* Si<sub>28</sub>B<sub>24</sub>N<sub>54</sub>C<sub>8</sub>H<sub>10</sub> model of amorphous SiBCN with 8 at.% hydrogen, reaction B-N + CH3OH → B-OCH3 + H-N of one molecule with one B-N bond, at one 1.43 Å bond picked as typical, with the attacked B bonded to 2 N and 1 C, and the leaving N to 2 B and 1 Si at angles of 107° and 120° to the bond, in the product: r2SCAN+rVV10 (remark: the glass is a bond-switching model; other bonds change too; the attacked bond doesn't fully break) Bader charge on the attacked B atom 2.18 e, q<sub>Bader</sub>(leaving N) -1.95 e, Bader charge of the oxygen from the molecule -1.40 e, net atomic charge of the transferred H from Bader analysis 0.43 e
* borophosphosilicate glass with three B and two P to 14 Si (modelled as Si28B6P4O75), reaction B-O + HBr → B-Br + H-O of one molecule with one B-O bond, at one 1.35 Å bond picked for a low product, with the attacked B bonded to 3 O, and the leaving O to 1 B and 1 Si at an angle of 134° to the bond, before the molecule comes: r2SCAN+rVV10 (remark: the glass is a bond-switching model) Bader charge on the attacked B atom 2.44 e, q<sub>Bader</sub>(leaving O) -1.61 e